With r²SCAN, we obtain for F_i in an a-HfO2 stack with TiN(001) electrodes on both sides (2.2 Å inside the electrode from interface 1, 8.6×10¹³ per cm²) (remark: one site in one model; the defect moves or rebonds away from this site; only metastable here; not checked against measurements) a formation energy at the electrode's Fermi level (against F2 molecules) of 1.64 eV.
With HSE, we obtain for the Ti-for-Hf substitution in a metal-insulator-metal structure of monoclinic HfO2(010) with Mo(110) contacts and 5.6 nm⁻² of excess O (10.5 Å from the electrode's outer plane at interface 2, in the monoclinic HfO2, at a site bonded to 7 O, 9.4×10¹³ per cm²) (remark: one site in one model; a hybrid's energy for a metal is a doubtful reference; not checked against measurements) a formation energy at the electrode's Fermi level (against hcp Ti and hcp Hf) of 1.53 eV.